Simulation summary

We ran HSE06 on r2SCAN geometries on an O atom (bonded to 2 Ga and 1 Zn at 1.81 to 1.90 Å) in Ga-Zn-O in the amorphous phase (Ga:Zn at. ratio 5:1) (melt-quench model no. 6, without defects) (remark: such values missed their lab check; a learned potential made the glass) and found that its C_Q (e²qQ/h) of ¹⁷O is 6.18 MHz.

When an O atom (bonded to 3 Ga at 1.85 to 1.96 Å) in amorphous Ga-Zn oxide (Ga:Zn = 2:1) (defect-free, quenched sample 6) is calculated with r2SCAN (remark: such values missed their lab check; a learned potential made the glass), the C_Q (e²qQ/h) of ¹⁷O is 4.40 MHz and the asymmetry parameter of the nuclear quadrupole interaction is 0.35.

We ran r2SCAN on an O atom (bonded to 3 In; 2.77 Å from the defect) at an O vacancy holding two H (charge 0; as two H on metals; the missing O was bonded to 3 In and 1 Zn; nearest metals In at 2.0 Å, In at 2.1 Å, In at 2.4 Å, Zn at 2.7 Å and In at 3.3 Å) in In-Zn-O in the amorphous phase (In:Zn at. ratio 2:1) (remark: such values missed their lab check; a learned potential made the glass) and found that its C_Q (e²qQ/h) of ¹⁷O is 4.90 MHz and its asymmetry parameter of the nuclear quadrupole interaction is 0.79.

We ran LAK on r2SCAN geometries on an O atom (bonded to 2 In and 2 Zn; 2.85 Å from the defect) at interstitial H (charge +1; as a hydroxyl; nearest metals Ga at 2.4 Å, In at 2.6 Å, Zn at 2.7 Å, Ga at 2.9 Å and Zn at 3.4 Å) in low-density a-InGaZnO4 model with ρ = 5.24 g·cm⁻³ (remark: such values missed their lab check; a learned potential made the glass) and found that its C_Q (e²qQ/h) of ¹⁷O is -1.83 MHz.

We ran HSE06 on r2SCAN geometries on an O atom (bonded to 2 In and 1 Ga; 3.27 Å from the defect) at an O vacancy (charge +2; the missing O was bonded to 3 Ga; nearest metals Ga at 2.2 Å, Ga at 2.3 Å, Ga at 2.3 Å, Ga at 3.4 Å and In at 3.4 Å) in In-Ga-O in the amorphous phase (In:Ga at. ratio 1:5) (remark: such values missed their lab check; a learned potential made the glass; the sign means little, as η is near 1) and found that its C_Q (e²qQ/h) of ¹⁷O is 5.57 MHz.

We ran LAK on r2SCAN geometries on an O atom (bonded to 1 In and 2 Ga; 3.93 Å from the defect) at an O vacancy (charge 0; the missing O was bonded to 1 In and 2 Ga; nearest metals Ga at 1.8 Å, In at 1.8 Å, Ga at 2.6 Å, Ga at 3.3 Å and Ga at 3.3 Å) in amorphous In-Ga-Zn oxide (In:Ga:Zn = 1:4:1) (remark: such values missed their lab check; a learned potential made the glass) and found that its C_Q (e²qQ/h) of ¹⁷O is 5.86 MHz.

When an O atom (bonded to 4 Zn; 3.46 Å from the defect) at an O vacancy (charge 0; the missing O was bonded to 2 In and 1 Zn; nearest metals In at 1.6 Å, Zn at 1.6 Å, In at 2.1 Å, Zn at 2.9 Å and Zn at 3.2 Å) in In-Zn-O in the amorphous phase (In:Zn at. ratio 1:2) is calculated with r2SCAN (remark: such values missed their lab check; a learned potential made the glass), the C_Q (e²qQ/h) of ¹⁷O is 2.02 MHz and the asymmetry parameter of the nuclear quadrupole interaction is 0.58.

When an O atom (neighbours Zn at 1.99 Å (which has 4 O), Zn at 2.04 Å (4 O), Zn at 2.06 Å (4 O), In at 2.21 Å (5 O); 3.72 Å from the defect) at interstitial H (charge -1; as H on metal; nearest metals Zn at 1.7 Å, Zn at 1.7 Å, Zn at 2.5 Å, Zn at 2.7 Å and In at 3.0 Å) in amorphous 2:1:3 indium-gallium-zinc oxide is calculated with r2SCAN (remark: such values missed their lab check; a learned potential made the glass; usually not the lowest form at this charge; includes a lasting rearrangement of the glass), the C_Q (e²qQ/h) of ¹⁷O is -0.91 MHz and the asymmetry parameter of the nuclear quadrupole interaction is 0.56.

We ran r2SCAN on an O atom (bonded to 2 Ga and 1 Zn at 1.83 to 2.09 Å) in amorphous 2:3:1 indium-gallium-zinc oxide (melt-quench model no. 7, without defects) (remark: such values missed their lab check; a learned potential made the glass) and found that its C_Q (e²qQ/h) of ¹⁷O is 5.14 MHz and its asymmetry parameter of the nuclear quadrupole interaction is 0.87.

When an O atom (bonded to 1 In, 1 Ga and 1 Zn at 1.83 to 2.12 Å) in amorphous 4:1:1 indium-gallium-zinc oxide (melt-quench model no. 7, without defects) is calculated with HSE06 on r2SCAN geometries (remark: such values missed their lab check; a learned potential made the glass), the C_Q (e²qQ/h) of ¹⁷O is 3.15 MHz.

When an O atom (bonded to 1 In, 1 Ga and 1 Zn at 1.86 to 2.17 Å) in amorphous 2:1:2 indium-gallium-zinc oxide (melt-quench model no. 5, without defects) is calculated with r2SCAN (remark: such values missed their lab check; a learned potential made the glass), the C_Q (e²qQ/h) of ¹⁷O is 4.42 MHz and the asymmetry parameter of the nuclear quadrupole interaction is 0.19.

We ran r2SCAN on an O atom (bonded to 3 In and 1 Ga; 3.93 Å from the defect) at an O vacancy with one H 2.6 Å away (charge -1; as H on metal; the missing O was bonded to 3 In; the metals nearest to the vacant site are In at 1.9 Å, In at 2.2 Å, In at 2.3 Å, In at 2.9 Å and Zn at 3.2 Å) in amorphous 10:1:1 indium-gallium-zinc oxide (remark: such values missed their lab check; a learned potential made the glass; it may ionize in a larger cell; metals trap two of the electrons, and in HSE06 such forms are almost never as stable as charge +1) and found that its C_Q (e²qQ/h) of ¹⁷O is 1.61 MHz and its asymmetry parameter of the nuclear quadrupole interaction is 0.77.

We ran HSE06 on r2SCAN geometries on an O atom (bonded to 2 In and 1 Ga at 1.79 to 2.17 Å) (the lower in coupling of 2 such) in In-Ga-O in the amorphous phase (In:Ga at. ratio 1:2) (melt-quench model no. 3, without defects) (remark: such values missed their lab check; a learned potential made the glass) and found that its C_Q (e²qQ/h) of ¹⁷O is -3.79 MHz.

When an O atom (bonded to 3 Ga; 3.37 Å from the defect) at an O vacancy (charge +2; the missing O was bonded to 2 Ga and 1 Zn; nearest metals Ga at 3.0 Å, Zn at 3.0 Å, Ga at 3.0 Å, Ga at 3.0 Å and Ga at 3.7 Å) in Ga-Zn-O in the amorphous phase (Ga:Zn at. ratio 1:1) is calculated with r2SCAN (remark: such values missed their lab check; a learned potential made the glass; includes a lasting rearrangement of the glass), the C_Q (e²qQ/h) of ¹⁷O is 5.65 MHz and the asymmetry parameter of the nuclear quadrupole interaction is 0.41.

When an O atom (bonded to 2 In and 1 Ga; to 3 In and 1 Ga without the defect; 3.45 Å from the defect) at interstitial H (charge -1; as H on metal; nearest metals In at 1.8 Å, Zn at 2.1 Å, Ga at 2.7 Å, Zn at 3.1 Å and Ga at 3.5 Å) in amorphous 3:2:1 indium-gallium-zinc oxide is calculated with r2SCAN (remark: such values missed their lab check; a learned potential made the glass; usually not the lowest form at this charge; the sign means little, as η is near 1), the C_Q (e²qQ/h) of ¹⁷O is 3.28 MHz and the asymmetry parameter of the nuclear quadrupole interaction is 0.92.

When an O atom (bonded to 1 In and 2 Ga; 3.69 Å from the defect) at an O vacancy (charge 0; the missing O was bonded to 2 In and 1 Ga; nearest metals Ga at 1.6 Å, In at 2.0 Å, In at 2.6 Å, In at 3.1 Å and In at 3.4 Å) in amorphous In-Ga oxide (In:Ga = 2:1) is calculated with LAK on r2SCAN geometries (remark: such values missed their lab check; a learned potential made the glass), the C_Q (e²qQ/h) of ¹⁷O is -3.56 MHz.